* dried a-SiO2 slab with a free OH coverage of 1.4 nm⁻² and strained Si exposed at the surface, C atom (in C3H6O; bonded to 3 H and C; 0.3 Å above the adsorbate-free surface's top heavy atom) of reacted acetone (inserted into a surface Si-O bond), coverage = 0.69/nm2: r2SCAN on r2SCAN+rVV10 geometries (remark: one small patch, and a learned potential made the glass; the surface is metastable, as it has a lower form; other products may be lower) Bader charge of C (ground state) -0.01 e, Bader charge of C (with the core hole, counting its charge) -1.10 e, adsorbate's gain of Bader electrons with the core hole (which overstates the charge transfer) 0.16
* Ru(0001) surface with a 1/4 ML p(2×2) oxygen adlayer in hcp hollow sites, C atom (bonded to 3 H, and to Ru of the surface) of intact adsorbed AlMe3, coverage = 0.99/nm2: r2SCAN on r2SCAN+rVV10 geometries (remark: partly dissociated, with a bond stretched by over 18%; at best metastable, as a reacted form is lower) Bader charge of C (ground state) -0.41 e, Bader charge of C (with the core hole, counting its charge) -1.20 e, adsorbate's gain of Bader electrons with the core hole (which overstates the charge transfer) 0.62